First-principles data

## alpha-cristobalite SiO2 (101) surface, single silanol coverage 4.9 /nm², reaction O-SiH(NMe2)2* + H → O-Si(NMe2)2* + H2 (hydrogen abstraction by a radical; following O-H* + SiH(NMe2)3 → O-SiH(NMe2)2* + HNMe2; the grafted Si is bonded to one O of the surface), slab model with a 1.63 nm² lateral cell
transition-state theory on HSE06-D3(BJ)//r²SCAN+rVV10 results
remark: not checked against measurements
log10(rate/s⁻¹) per free site from the gas at 1 Torr, 100 °C: 5.4
log10(rate/s⁻¹) per free site from the gas at 1 Torr, 200 °C: 5.5
log10(rate/s⁻¹) per free site from the gas at 1 Torr, 300 °C: 5.6

## 4H-SiC (P63mc, no. 186), P-vacancy pair (P_Si–Vac_Si), 4H polytype, charge -2, spin 1/2, on the hexagonal site of Si and the quasi-cubic site of Si, about C1 symmetry, nucleus: P with 4 C at 1.70 to 1.85 Å, part of the defect, 3.73 Å from the atom with the most spin
r²SCAN on HSE06 geometries results
remark: the isotropic part lacks core polarization
isotropic component of the phosphorus-31 hyperfine tensor: -3.88 MHz
dipolar ³¹P hyperfine coupling T (A∥ = A_iso + 2T): 0.52 MHz

## gaseous YCl2(OMe), name: dichloro(methoxo)yttrium
binary-encounter-Bethe (BEB) theory on Hartree-Fock orbitals with an ωB97M-V threshold results
remark: not checked against measurements; Hartree-Fock's electronic state may differ from DFT's
maximum of the total ionization cross section σ_ion(E) for electron collisions: 14.5 Å²
electron energy at the ionization cross section maximum: 75 eV

## substitutional Al on Mo sites at the (114)[1-10] symmetric tilt grain boundary of C11b-MoSi2, site of lowest segregation energy, one solute atom per 0.81 nm²
DFT-r2SCAN results
shortest Al–Si interatomic distance involving the solute: 2.48 Å
shortest Al–Mo interatomic distance involving the solute: 2.95 Å
Bader charge of the aluminum solute: 1.87 e
atomic volume of the Al solute (Voronoi): 15.5 Å3

## antipolar orthorhombic (Pbca) Hf0.5Zr0.5O2 with Ti on 6.25% of the cation sites, clamped to the polar phase's (111) plane at -2% biaxial strain, in its own lowest orientation, one quasi-random Hf15Zr15Ti2O64 cell
DFT-r2SCAN results
remark: not checked against measurements
minimum pseudocubic lattice parameter: 4.975 Å
intermediate axis length of the pseudocubic unit cell: 5.034 Å
max(a_pc, b_pc, c_pc): 5.204 Å

## cleavage of CHCHC* into CHC* and CH* on IrSi(011) terminated by Si (axis convention b < a < c)
rev-vdW-DF2 results
remark: not checked against measurements
reaction energy with each species adsorbed separately: 1.19 eV

## the aqueous cleavage of the W-O bond of WO2(OH)-OWO2OH (a cluster model of WO3) by OH⁻, 3 further explicit waters, etchant at 1 mol/L, hydrolysis
ωB97M-V/SMD//B3LYP-D4 results
remark: this method missed its lab check; the metal has fewer neighbors than in many solids, so may react far more easily than its film; the metal may hold too few waters; ωB97M-V's barriers on metals are below measured ones; forms with a further bridge, which can be much lower, were left out
contribution of the gas-phase electronic energy to Δ‡G at T = 25 °C: 4.0 kJ/mol
continuum solvation contribution to the Gibbs energy of activation at 25 °C: 54.0 kJ/mol
zero-point energy contribution to the Gibbs free energy of activation at 25 °C: -8.3 kJ/mol
thermal enthalpy part of the Gibbs energy barrier at 25 °C: -2.9 kJ/mol
entropic component of the activation free energy (−TΔS, 25 °C): 3.9 kJ/mol

## extra O atom at an interstitial site near the amorphous Al2O3/amorphous InGaZnO4 interface, site in a-InGaZnO4 at 2.3 Å from interface no. 1, bound to 2 O in the +2 state and to 2 Ga plus 1 Zn in the -2 state
DFT-r2SCAN results
remark: one site in one model; a metastable level in HSE06; the glass itself may hold the carrier; includes a wider rearrangement of the stack; the same calculation in HSE06 missed its lab check
+2/+1 trap level above the valence band edge of amorphous InGaZnO4: 0.13 eV

## Rh deposition on an Rh(111) substrate by thermal ALD with sequential exposures to Rh(CH2CHCH2)3 and then H2O, doses: 10 Pa for 2 s then 100 Pa for 10 s, with 5 s purges
a mean-field microkinetic model on r²SCAN+rVV10//rev-vdW-DF2 (worse than guessing on published processes) results
remark: this model missed its lab check; the model has no sink for the precursor's carbon, so any that stays limits growth; the slab's lower magnetic state isn't used
ALD window lower temperature limit, 50–400 °C scan: 325 °C

## clean (100) surface of TiN, tricarbonyl(2,3-dimethylbutadiene)ruthenium adsorbed on a full inhibitor layer of butanal (bound by butanal → C4H7O* + ½ H2; 5.6 per nm²), less one molecule per cell,, 1.78 nm² of surface per supercell
r²SCAN+rVV10 results
remark: not checked against measurements; its electronic state is in doubt
non-dissociative adsorption energy (negative if bound): -0.63 eV

## polar orthorhombic (Pca21) ZrO2 with Ti on 12.5% of the cation sites, cell and ions relaxed to zero stress, single Zr28Ti4O64 SQS cell, single-domain state, 1 along the long axis, 3 along P measured from the fluorite phase
DFT-r2SCAN results
remark: not checked against measurements
elastic tensor component C11: 205 GPa
elastic tensor component C22: 352 GPa
elastic tensor component C33: 355 GPa
elastic tensor component C23: 102 GPa
elastic tensor component C13: 39 GPa
elastic tensor component C12: 66 GPa

## single Cl dopant replacing a host atom 2.5 Å under the Mo(111) surface
RPBE on rescaled rev-vdW-DF2 geometries results
remark: the same calculation in rev-vdW-DF2 missed its lab check on pure metals
incorporation energy of Cl in place of Mo (Cl supplied by gaseous HCl minus ½ H2, displaced atom going to crystalline Mo): 4.70 eV
segregation energy E_seg with respect to the same type of site at a depth of 5.2 Å (negative if this site is favoured): 0.09 eV

## wurtzite GaN, Si-vacancy pair (Si_Ga–Vac_N), M_tot = 1 μ_B at q = +1, M_tot = 0 μ_B at q = 0
DFT-r2SCAN results
remark: a lower electronic state was found; the pair isn't bound at some charges; such values missed their lab check
relaxation energy in charge state +1, from the equilibrium geometry of charge state 0: 0.90 eV
electron–phonon coupling strength (Huang–Rhys factor) in charge state +1, from the geometry of charge state 0: 42
effective harmonic phonon energy of the q = +1 potential energy curve in the +1/0 configuration coordinate diagram: 19 meV
relaxation energy in charge state 0, from the equilibrium geometry of charge state +1: 0.77 eV
electron–phonon coupling strength (Huang–Rhys factor) in charge state 0, from the geometry of charge state +1: 29
effective harmonic phonon energy of the q = 0 potential energy curve in the +1/0 configuration coordinate diagram: 22 meV

## gas-phase reaction C2H6 → C2H5 + H
a collision-limit estimate on ωB97M-V//PBE0-D3(BJ) with Lindemann falloff results
remark: not checked against measurements
upper-limit log10 k (k in s⁻¹) at 300 °C with 100 Pa of N2 as bath gas: -20.9

## gas-phase dissociative electron attachment e⁻ + NMe → N + CH3⁻
B2GP-PLYP-D3(BJ)//ωB97X-D3(BJ) results
remark: not checked against measurements
minimum energy thermochemically required for the reaction at 0 K: 3.11 eV

## gas-phase dissociative ionization e⁻ + MePO3H2 → CH3P(O)OH⁺ + OH + 2 e⁻, parent molecule: methylphosphonic acid
B2GP-PLYP-D3(BJ)//ωB97X-D3(BJ) results
remark: not checked against measurements
minimum energy thermochemically required for the reaction at 0 K: 12.55 eV

## an O vacancy with added N near the interface of amorphous SiO2 on amorphous InGaZnO4 (model 2), 3.2 Å into the amorphous InGaZnO4 from interface 1
DFT-HSE06 results
remark: one site in one model; this method missed its lab check
one third of the trace of the 14N hyperfine tensor A, atom with the most spin, charge state 0: 34.3 MHz

## Zr (P63/mmc, no. 194), O_i at the I2 fault lying in the (0001) plane
RPBE on r²SCAN geometries results
remark: not checked against measurements
defect–fault interaction energy at the energetically preferred fault site, negative if attractive: -0.034 eV

## sinoite (Si2N2O), Fe substituting for Si, charge +1, spin 3/2, about C1 symmetry, nucleus: Si with 1 O at 1.61 Å and 3 N at 1.71 to 1.76 Å, 3.14 Å from the atom with the most spin
r²SCAN on HSE06 geometries results
remark: the ground state is unsure
∫(ρ↑ − ρ↓) dV over the atom's Voronoi cell: 0.014 electrons

## bare Ge(001)-2×1 surface, reaction AsH3(g) → AsH2* + H* (dissociative adsorption; AsH2 goes to the Ga atom and H to the Ge atom) at the two atoms of one dimer (bare Ge and bare Ga), slab model with a 2.56 nm² lateral cell
transition-state theory on rev-vdW-DF2//r²SCAN+rVV10 results
remark: r2SCAN+rVV10 missed its lab check on barriers; a higher saddle may lie on the way
log10(rate/s⁻¹) per free site from the gas at 1 Torr, 300 °C: 1.6
log10(rate/s⁻¹) per free site from the gas at 1 Torr, 400 °C: 1.8
log10(rate/s⁻¹) per free site from the gas at 1 Torr, 500 °C: 2.0

## metal–ferroelectric–metal stack (P4mm KNbO3 (001) film, RuAl (001) electrodes with Ru termination, short-circuited), 17 cation layers, KO-terminated, CsCl-type RuAl strained to match the film, abrupt interfaces, single domain
PBEsol on r²SCAN+rVV10 geometries results
remark: the same calculation in HSE06 missed its lab check; the electrode is strained by up to 5.8%; sensitive to the k-mesh; carriers spilled into the film in r2SCAN+rVV10, so barriers and fields reflect a pinned band edge, not the interface
φ_Bn at the interface where P points from the electrode into the film: 0.03 eV
electron injection barrier at the electrode to which the polarization points: -0.36 eV
Schottky barrier for holes Φ_Bp (P away from the contact): 1.52 eV
p-type SBH (polarization into the interface): 1.91 eV

## pristine (0001) facet of Co, ordered monolayer of the amine C6H7N (R-NH2 → RNH2*, R = phenyl), packing density 4.76 molecules/nm², 2 per supercell
optB88-vdW on rev-vdW-DF2 geometries results
remark: this kind of calculation missed its lab check; such changes were mostly too negative; noisy by about 0.05 eV
ΔΦ: -2.29 eV

## fcc Cu
RPBE results
remark: not checked against measurements
ballistic-limit conductance per cross-sectional area, current crossing the (001) plane: 1.05 ×10¹⁵ S/m²
ballistic-limit conductance per cross-sectional area, current crossing the (110) plane: 1.11 ×10¹⁵ S/m²
ballistic-limit conductance per cross-sectional area, current crossing the (111) plane: 1.06 ×10¹⁵ S/m²
direction-averaged specific Sharvin conductance: 1.08 ×10¹⁵ S/m²

## hydroxylated α-Al2O3(0001) (15.3 bridging OH/nm²), band of the antisymmetric N-C stretch of CH3 bonded to N (mixed with the bend of OH bonded to two Al; rock of CH3 bonded to N; one mode per cell) at the reacting site after the step O-H* + SiMe2(NMe2)2 → O-SiMe2(NMe2)* + HNMe2, computational cell 1.4 nm² in area
r²SCAN+rVV10 results
remark: such values missed their lab check in r2SCAN+rVV10; the product may have lower forms
harmonic vibrational wavenumber ν̃: 1199 1/cm